First-principles data

As3W2 [No. 12], Li(W) defect (6-fold site), 1 in 12 by MACE-MPA-0 (machine-learned potential) => substitution energy 0.5 eV
GaNb6Ti [No. 38], Zr(Ti) defect, 1 in 4 by r2SCAN meta-GGA => substitution energy 0.2 eV